First-principles data

Task: estimate the DFT-r2SCAN result for ScZrAs2 (P4/mmm).
Answer: interband ε2 (0.5 eV) 9.4, interband ε2 (0.75 eV) 8.0, interband ε2 (1 eV) 8.6, interband ε2 (1.25 eV) 7.5, interband ε2 (1.5 eV) 7.9 and interband ε2 (2 eV) 9.1

Task: estimate the DFT-r2SCAN result for tetragonal Ga4 Hf1 Ta2 (I4/mmm).
Answer: mean interband ε2 from 800 to 2500 nm 38

Q: What does r2SCAN+rVV10 give for La4PtAsTe2 (P2/m)?
A: The mean Bader basin volume (La) is 23.5 Å³, the mean Bader basin volume (Pt) is 36.3 Å³, the mean Bader basin volume (As) is 35.3 Å³ and the mean Bader basin volume (Te) is 42.3 Å³.

Q: What does DFT-r2SCAN give for BaIn2GaGe (Imm2)?
A: The width of hyperbolic range is 0.00 eV and the mean interband ε2 from 800 to 2500 nm is 34.

Task: estimate the DFT-r2SCAN result for trigonal Cu2 In1 La1 O4 (P$\bar{3}$m1).
Answer: field gradient Vzz (La) 13.2 ×10²¹ V/m², field gradient's asymmetry (La) 0.00, quadrupole coupling size (La) 65.7 MHz, highest NQR line (La) 14.1 MHz, field gradient Vzz (Cu) -9.10 ×10²¹ V/m² and field gradient's asymmetry (Cu) 0.00

Q: What does DFT-r2SCAN give for tetragonal Hf1 La3 Pd12 (P4/mmm)?
A: The unscreened plasma energy of free electrons is 3.74 eV, the least unscreened plasma energy over polarisations is 3.59 eV, the lowest plasmon is 1.00 eV, the width of clear window above plasmon is 0.00 eV, the sunlight absorbed by an opaque piece is 52 % and the daylight through a 10 nm film is 14 %.

Task: estimate the r2SCAN+U result for NaBi2FeO6 (R3).
Answer: shear modulus 48.8 GPa, Young's modulus 127 GPa, Poisson ratio 0.31, density 7.30 g/cm³, hydrostatic bulk modulus 104 GPa and universal anisotropy index 0.45

Task: estimate the DFT-HSE06 result for monoclinic barium carbonate.
Answer: calculated least direct gap 6.41 eV and calculated band gap with spin-orbit coupling 6.28 eV

Task: estimate the DFT-r2SCAN result for hexagonal Hf6 Mn1 Sb2 (P$\bar{6}$2m).
Answer: calculated band gap 0.0 eV

Q: What does DFT-r2SCAN give for MgAu4Zn2Ga (R-3m)?
A: The electrons per atom (filled shells, Au 5d) is 9.7, the band centre from the Fermi level (filled shells, Au 5d) is -5.28 eV, the electrons per atom (filled shells, Zn 3d) is 10, the band centre from the Fermi level (filled shells, Zn 3d) is -8.00 eV, the electrons per atom (filled shells, Ga 4s) is 1.5 and the band centre from the Fermi level (filled shells, Ga 4s) is -7.02 eV.

Task: estimate the r2SCAN+U result for triclinic Mg1 O12 V5 (P1).
Answer: electrons per atom (filled shells, V 3d) 2.9, band centre from the valence band top (filled shells, V 3d) -4.28 eV, electrons per atom (filled shells, O 2p) 4.8 and band centre from the valence band top (filled shells, O 2p) -4.10 eV

Q: What does DFT-r2SCAN give for hexagonal Al4 Sn2 Sr3 (P$\bar{6}$2m)?
A: The absorption of a small sphere in water (400 to 700 nm) is 17 μm²/μm³ and the absorption of a small sphere in water (700 to 1350 nm) is 4.5 μm²/μm³.